DFT results

Within strained cells' levels (r2SCAN, without spin-orbit coupling), calcium lead selenide (CaPb4Se5) (space group P4/nmm) is found to have a DP constant for holes of 2.8 eV.
CuHgZnGaTe4 (space group I-4) (temperature: 900, bands: hse06, carriers: holes, doping: 19) was studied in strained cells' levels (r2SCAN, without spin-orbit coupling), where its DP constant for holes equals 2.4 eV.
Li2Ti2CoIrSi2 (space group I-42d) (temperature: 900, bands: hse06, carriers: holes, doping: 19) was studied in strained cells' levels (r2SCAN, without spin-orbit coupling), where its DP constant for holes equals 1.6 eV.
lutetium copper zinc arsenide (LuCuZnAs2) (space group P3m1) (temperature: 900, bands: hse06, carriers: holes, doping: 19) was studied in strained cells' levels (r2SCAN, without spin-orbit coupling), where its DP constant for holes equals 2.2 eV.
Within strained cells' levels (r2SCAN, without spin-orbit coupling), altaite (PbTe) (temperature: 300, bands: hse06, carriers: holes, doping: 19) is found to have a DP constant for holes of 2.8 eV.
AgInTe2 (space group Pna21) (temperature: 900, bands: hse06, carriers: holes, doping: 19) was studied in strained cells' levels (r2SCAN, without spin-orbit coupling), where its DP constant for holes equals 2.8 eV.
Within strained cells' levels (r2SCAN, without spin-orbit coupling), cadmium bromide (CdBr) (space group P6_3/mmc) (temperature: 600, bands: hse06, carriers: holes, doping: 19) is found to have a DP constant for holes of 1.2 eV.
PbPtS (space group P213) (temperature: 600, bands: hse06, carriers: holes, doping: 19) was studied in strained cells' levels (r2SCAN, without spin-orbit coupling), where its DP constant for holes equals 2.5 eV.
Within strained cells' levels (r2SCAN, without spin-orbit coupling), NaPbLaTe3 (space group Imm2) (temperature: 600, bands: hse06, carriers: holes, doping: 19) is found to have a DP constant for holes of 1.0 eV.
yttrium tantalum sulfide (YTa3S6) (space group P6_322) (temperature: 900, bands: hse06, carriers: holes, doping: 19) was studied in strained cells' levels (r2SCAN, without spin-orbit coupling), where its DP constant for holes equals 3.5 eV.
CaPb4Te5 (space group I4/m) (temperature: 600, bands: hse06, carriers: holes, doping: 19) was studied in strained cells' levels (r2SCAN, without spin-orbit coupling), where its DP constant for holes equals 1.9 eV.
Within strained cells' levels (r2SCAN, without spin-orbit coupling), Cd3Se2S (space group Cc) is found to have a DP constant for holes of 1.7 eV.